Computed values

We ran TM on Zr2PtPdCu2In2 in P-4m2, #115 and found that its density of states within about 0.4 eV of the Fermi energy is 0.414 states/eV per atom.